Calculated properties

compound	symmetry	system	method	remark	result
Y-Pt-In-Sn compound Y3PtIn3Sn2	#189	(10-10) slab, 13.0 Å film	r2SCAN+D3(BJ)-ATM	-	surface energy 0.82 J/m²
AgTlVF6 (silver thallium vanadium fluoride)	#216	-	optB88-vdW	-	density of states within about 0.4 eV of the Fermi level 0.468 states/eV per atom; spin polarisation near the Fermi level 99.77 %; largest spin moment on one atom 0.957 μB
(11-20) V4ZnC2S surface	#187	4.5 Å film	r2SCAN+D3(BJ)-ATM	-	surface energy 2.53 J/m²
La-Cu-Ga compound La2Cu3Ga	#69	Pd_{Cu} (site 2 of 2), 16.7% Pd	hybrid DFT (HSE06)	-	density of states within about 0.4 eV of the Fermi level 0.645 states/eV per atom
CsCNSe	#62	-	DFT (r2SCAN)	doubtful	hole mass (harmonic mean over directions) 2.783 m_e
ordered Sr0.5Ca0.5S	#141	-	hybrid DFT (HSE06)	-	density 3.133 g/cm³; mean distance to the nearest neighbour 2.874 Å; lattice constant a 5.891 Å; lattice constant c 11.72 Å; mean distance from S to its 6 nearest neighbours 2.941 Å
Pb3Sn2S3Se2	I4mm	-	WC	doubtful: the gap is so narrow that the bands may be inverted	mean electron mass 0.29 electron masses
Ag-Al compound AgAl	-	(100) thin film, about 9 Å thick ({110} on the underlying cubic axes)	DFT-PBEsol	-	density of states within about 0.2 eV of the Fermi level 0.398 states/eV per atom
mitrofanovite Pt3Te4	-	Se_{Te} (site 1 of 2), 1 in 16	r2SCAN+D3(BJ)-ATM	-	substitution energy 0.10 eV
Nb4GeSe8	C2/m	-	rVV10	-	energy of formation -0.73 eV per atom
SrBi2S4 (strontium bismuth sulfide)	#166	Sn_{Bi}, 1 in 8	DFT-PBEsol	-	calculated widest gap near the Fermi level 0.478 eV; calculated gap between filled and empty levels 0.041 eV
Hf-Au compound HfAu5	#12	(100) slab, 4.4 Å film	r2SCAN+SOC	-	density of states within about 0.2 eV of the Fermi level 0.453 states/eV per atom
Zr-Zn-Al compound Zr4Zn3Al	#123	B_{i}^0, 32-atom cell, from the pure elements	optB88-vdW	doubtful: it includes the strain energy of another functional's geometry	defect formation energy 0.26 eV
MoSeTe	#164	V_{Te}^0 (site 2 of 2), 36-atom cell, from the pure elements	PET-OMat-S (machine-learned potential)	doubtful: it includes the strain energy of another functional's geometry	defect formation energy 2.34 eV
Y2Pt4Al3Ge	P-4m2	neutral Pt vacancy (site 1 of 3), 30-atom cell, from the pure elements	PET-MAD-S 1.6 (machine-learned potential)	-	defect formation energy 2.06 eV
Ti-Mo-Pt compound Ti3MoPt	#63	-	hybrid DFT (HSE06)	-	calculated band gap 0.00 eV